Simulation summary

formula	space group	method	imaginary dielectric function ε_2 (interband only) at 0.5 eV	imaginary dielectric function ε_2 (interband only) at 0.75 eV	imaginary dielectric function ε_2 (interband only) at 1 eV	imaginary dielectric function ε_2 (interband only) at 1.25 eV	imaginary dielectric function ε_2 (interband only) at 1.5 eV	imaginary dielectric function ε_2 (interband only) at 2 eV
Mg3Ni2Sn	#227	r²SCAN	23	40	38	42	40	21